Formula; Symmetry; Method; Calculated E_g [eV]
K2USn2S6; C2/m; r²SCAN+rVV10; 0.6
Y4PdTe2Se; P2/m; HSE; 0.0